## gas-phase addition reaction of MoO₂Br₂ with H₂O giving MoO(OH)₂Br₂
ωB97X-D3(BJ) results
H-O distance (broken bond, in the product): 4.10 Å
H-O Mayer bond order (broken bond, in the product): 0.00
Mo-O distance (new bond in the product): 1.85 Å
Mo-O Mayer bond order (new bond in the product): 1.11
H-O distance (new bond in the product): 0.97 Å
H-O Mayer bond order (new bond in the product): 0.93

## first-order saddle point on the gas-phase addition pathway from RuOF₄ + CH₃OH to Ru(CH₃O)(OH)F₄, reaction path with spin multiplicity 1
ωB97X-D3(BJ) results
remark: spin-contaminated
H-O distance (breaking bond): 1.31 Å
H-O Mayer bond order (breaking bond): 0.34
Ru-O distance (forming bond): 1.99 Å
Ru-O Mayer bond order (forming bond): 0.78
H-O distance (forming bond): 1.16 Å
H-O Mayer bond order (forming bond): 0.56